Computed values

## orthorhombic Ge1 O8 Sn3 (space group Immm, #71)
r2SCAN results
average net Bader charge per Sn atom: 2.63 e
average net Bader charge per Ge atom: 2.55 e
average net Bader charge per O atom: -1.30 e